DFT results

Boltzmann equation in r2SCAN+rVV10 predicts that rhombohedral Ge2Te3 (R-3m, no. 166) (temperature: 300) (remark: without scattering by electrons; metallic, and in good metals electrons carry most of the heat; the lattice part leaves out scattering by electrons, so may be too high) has a mean lattice thermal conductivity at 300 K by the Boltzmann equation in r2SCAN of 1.89 W/(m K), a lattice thermal conductivity in its worst direction at 300 K by the Boltzmann equation in r2SCAN of 0.69 W/(m K) and a ratio of the lattice thermal conductivity in r2SCAN with dispersion forces at 300 K in the best direction to that in the worst of 3.63.
r2SCAN+U gives rhombohedral NiSn(BO3)2 (R-3, no. 148) a bulk modulus of 176 GPa.
r2SCAN gives orthorhombic Gd2OSe2 (Pnma, no. 62) a bulk modulus of 71 GPa.
Boltzmann equation in r2SCAN predicts that rhombohedral In2(CN2)3 (R-3c, no. 167) has a share of the lattice thermal conductivity that is tunnelling between modes at 300 K by the Boltzmann equation in r2SCAN of 9.52 %, a ratio of the best direction's lattice thermal conductivity to the worst's at 300 K by the Boltzmann equation in r2SCAN of 2.00, a lattice thermal conductivity in its worst direction at 300 K by the Boltzmann equation in r2SCAN of 3.34 W/(m K), a mean width of the phonons, as a share of their frequency, at 300 K by the Boltzmann equation in r2SCAN of 2.51 %, a mean lattice thermal conductivity at 300 K by the Boltzmann equation in r2SCAN of 4.45 W/(m K) and a mean lattice thermal conductivity in r2SCAN at 300 K in grains of 20 nm of 2.3 W/(m K).
r2SCAN predicts that the triclinic RbMnO2 (010) surface (P-1, no. 2) has a surface energy of 0.32 J/m2.
r2SCAN predicts that Pd4InGe (Pnma) has a root-mean-square Fermi velocity of 6.57 10⁵ m/s, a plasma frequency along a of 4.49 eV, a plasma frequency along b of 5.49 eV and a plasma frequency along c of 4.80 eV.
r2SCAN predicts that monoclinic Y5ZrN6 (C2/m, no. 12) has a density of 6.08 g/cm³, an energy above competing phases of -11 meV/atom, a cohesive energy of 6.56 eV/atom and a states at Fermi level of 0.13 per eV per atom.
r2SCAN+rVV10 predicts that orthorhombic PbGa2Te4 (Cccm, no. 66) has a formation energy of -0.40 eV/atom.
r2SCANh predicts that tetragonal BeZnGe2As4 (I-4, no. 82) has a formation energy of -0.24 eV/atom.
evGW0 gives tetragonal Ag3SbO4 (P4122, no. 91) a calculated band gap of 1.26 eV.
r2SCAN predicts that cubic Li2PdGa (F-43m, no. 216) has a formation energy of -0.54 eV/atom.
r2SCAN gives Ba4AlSi3 (Amm2) a formation energy of -0.47 eV/atom.
r2SCAN+rVV10 gives orthorhombic CsHoCdTe3 (Cmcm, no. 63) a lattice thermal conductivity in its best direction at 300 K by the Boltzmann equation in r2SCAN of 1.61 W/(m K).
r2SCAN gives β1-Ni3Si a phonon-limited resistivity at 300 K along the best direction in r2SCAN, with any correction for spin-orbit coupling of 36.35 μΩ cm.
r2SCAN predicts that CsNb4O6 (P4/mmm) has a density of 6.76 g/cm³, an energy above competing phases of 44 meV/atom, a cohesive energy of 6.36 eV/atom and a states at Fermi level of 0.28 per eV per atom.
r2SCAN gives the tetragonal Mn6FeRh (102) surface (P4/mmm, no. 123) a work function of 3.91 eV.
r2SCAN predicts that tetragonal NdCoGa5 (P4/mmm, no. 123) has a bulk modulus of 91 GPa.
HSE06+D3 predicts that Sn2Sb2Te4S (P-3m1) has a volume of 28.9 Å³/atom.
r2SCAN, with independent particles predicts that ErMgTl (P-62m) has a film's extinction coefficient k at 365 nm of 2.97 and a film's refractive index n at 365 nm of 1.94.
HSE06 gives orthorhombic Ag2HgGeSeS3 (Pmn21, no. 31) a calculated least direct gap of 1.07 eV.
AMSET without the carriers' screening of phonons (r2SCAN's bands fitted to HSE06's, with spin-orbit coupling) gives monoclinic BaSnS2 (P21/c, no. 14) a share of polar phonons in the pure crystal's scattering of electrons at 600 K of 96 %, a ratio of the best axis's peak power factor with electrons at 600 K by AMSET to the worst axis's at that doping of 6.1, a peak power factor with electrons at 600 K by AMSET along the best axis of 10.8 μW/(cm K²), a conductivity with 10¹⁹ electrons per cm³ at 600 K by AMSET of 12 S/cm and a mobility with 10¹⁹ electrons per cm³ at 600 K by AMSET of 7 cm²/(V s).
r2SCAN predicts that cubic AuCd3 (Pm-3m, no. 221) has a formation energy of -0.11 eV/atom.
r2SCAN predicts that hexagonal MoN2 (P-6m2, no. 187) has a lattice thermal conductivity in its best direction at 300 K by the Boltzmann equation in r2SCAN of 181.15 W/(m K) and a rise in the lattice thermal conductivity in r2SCAN at 300 K with one isotope of each element of 36.9 %.
Boltzmann equation in r2SCAN+rVV10 predicts that GeSiTe3 (P-31m) (remark: without scattering by electrons; metallic, and in good metals electrons carry most of the heat; the lattice part leaves out scattering by electrons, so may be too high) has a ratio of the lattice thermal conductivity in r2SCAN with dispersion forces at 300 K in the best direction to that in the worst of 2.86 and a lattice thermal conductivity in its worst direction at 300 K by the Boltzmann equation in r2SCAN of 1.03 W/(m K).
r2SCAN gives monoclinic Al3AsSe3 (Cm, no. 8) a lattice thermal conductivity along a at 300 K by the Boltzmann equation in r2SCAN of 9.20 W/(m K), a lattice thermal conductivity along b at 300 K by the Boltzmann equation in r2SCAN of 17.23 W/(m K), a lattice thermal conductivity along c at 300 K by the Boltzmann equation in r2SCAN of 8.27 W/(m K), a free path beyond which half of the heat is carried at 300 K by the Boltzmann equation in r2SCAN of 74.4 nm, a mean lattice thermal conductivity with one isotope of each element at 300 K by the Boltzmann equation in r2SCAN of 12.10 W/(m K) and a share of the heat-carrying phonons' scattering that is by four-phonon collisions at 300 K by the Boltzmann equation in r2SCAN of 12.7 %.
r2SCAN+rVV10 predicts that tetragonal AgZn2InS4 (I-42m, no. 121) has a density of 4.62 g/cm³, an energy above competing phases of 17 meV/atom and a cohesive energy of 3.43 eV/atom.
r2SCAN gives orthorhombic ZnBe2S3 (Fdd2, no. 43) a static dielectric constant of 7.8.
r2SCAN+rVV10 gives scheelite ThGeO4 a largest acousto-optic figure of merit for longitudinal sound of 0.69 10⁻¹⁵ s³/kg, a largest Brillouin figure n⁷p²/ρv of 7.5 10⁻⁹ m² s/kg, a change of the mean refractive index with pressure of -0.11 10⁻³ per GPa and a largest stress-optic coefficient of 6.62 per TPa.
HSE06 gives rhombohedral MgZrO3 (R-3, no. 148) (temperature: 300) a lattice thermal conductivity in HSE06 at 300 K in the best direction of 8.77 W/(m K), a mean lattice thermal conductivity with one isotope of each element at 300 K by the Boltzmann equation in HSE06 of 8.77 W/(m K), a share of the heat-carrying phonons' scattering that is by four-phonon collisions at 300 K by the Boltzmann equation in HSE06 of 4.9 %, a free path beyond which half of the heat is carried at 300 K by the Boltzmann equation in HSE06 of 57.4 nm, a lattice thermal conductivity along a at 300 K by the Boltzmann equation in HSE06 of 8.58 W/(m K) and a lattice thermal conductivity along b at 300 K by the Boltzmann equation in HSE06 of 8.58 W/(m K).
r2SCAN with the coupling to phonons predicts that trigonal Rh2Cu (P-3m1, no. 164) has a Sommerfeld coefficient γ in r2SCAN, with any correction for spin-orbit coupling of 8.07 mJ/(mol K²).
HSE06 predicts that orthorhombic CdSeO4 (Pmn21, no. 31) has a calculated least direct gap of 4.41 eV and a calculated band gap with spin-orbit coupling of 4.23 eV.
r2SCAN gives the trigonal AlSiCN (01-13) surface (P3m1, no. 156) (remark: may be polar) a surface energy of 3.05 J/m2.